Simulation summary

Within LDA, Ti2NbFe2Pd (I4/mmm, no. 139) (remark: doubtful: it includes the strain energy of another functional's geometry) is found to have an alloy formation enthalpy from the P4/mmm parent compounds Ti3Fe2Pd and Nb3Fe2Pd of -28.60 meV atom⁻¹. TiNb5Fe4Pd2 (I4/mmm, no. 139) was studied in LDA (remark: doubtful: it includes the strain energy of another functional's geometry), where its alloy formation enthalpy from the P4/mmm parent compounds Ti3Fe2Pd and Nb3Fe2Pd equals -68.60 meV atom⁻¹.